DFT results

Compound & Symmetry & Case & Theory & Remark & Result \\
\hline
zinc oxide & P6_3mc, #186 & wurtzite structure, under a constant hydrostatic pressure of 4 GPa, in shear on (0001) along [1-100], other stresses relaxed, stress and strain counted from the hydrostatic state & r²SCAN & - & strain enthalpy at 21% shear strain 51.6 meV atom⁻¹; strain enthalpy at 24.5% shear strain 68.2 meV atom⁻¹; strain enthalpy at 28% shear strain 86.1 meV atom⁻¹; strain enthalpy at 31.5% shear strain 104.4 meV atom⁻¹; strain enthalpy at 35% shear strain 122.4 meV atom⁻¹ \\
ruthenium & Fm-3m, #225 & under a constant hydrostatic tension of 2 GPa, in tension along [100], other stresses relaxed, stress and strain counted from the hydrostatic state & r²SCAN & past the first instability in r2SCAN & H(ε = 22.5%) − H(ε = 0) in tension 543.6 meV atom⁻¹; H(ε = 25%) − H(ε = 0) in tension 635.3 meV atom⁻¹; H(ε = 27.5%) − H(ε = 0) in tension 725.1 meV atom⁻¹; H(ε = 30%) − H(ε = 0) in tension 813.1 meV atom⁻¹ \\